Simulation summary

[Sc(SO₄)₂(H₂O)₄]⁻(aq), pentagonal bipyramidal, singlet, ligand bound by 3 sulfuryl O; ligand, in any protonation state: sulfate; B3LYP-D4/C-PCM with 12 explicit outer waters; mean Sc–O(sulfuryl) bond length 2.158 Å; average Sc–OH₂ bond length 2.208 Å; H-bond count with outer waters (solute as donor) 5; count of accepted hydrogen bonds from outer-sphere water 11